## Cl on O's site in amorphous InGaZnO4 of low density (4.75 g/cm³), at an O site originally bonded to Ga at 1.82 Å, In at 2.06 Å, In at 2.11 Å
DD-PBE0 results
remark: a learned potential made the glass; not checked against measurements; one site in one model; the ion has left its site, so it's more like an interstitial near a neutral vacancy; a lower form of another sort isn't counted
transition level below conduction band (+1/-1): 0.59 eV